{"formula": "clean Ru(0001)", "case": "reaction Ru(cymene)(chd) → C16H21Ru* + H* (by C-H scission; Ru(cymene)(chd) = (1,3-cyclohexadiene)(p-cymene)ruthenium) at a full inhibitor layer of aniline (bound by aniline → C6H6N* + ½ H2; 1.9 per nm²), less one molecule per cell,, lateral cell area: 1.57 nm²", "xc": "r2SCAN+rVV10", "Bader charge on the reacting Ru atom in the transition state [e]": 0.09, "Bader charge on the reacting C atom in the transition state [e]": -0.29, "Bader charge on the reacting H atom in the transition state [e]": -0.04}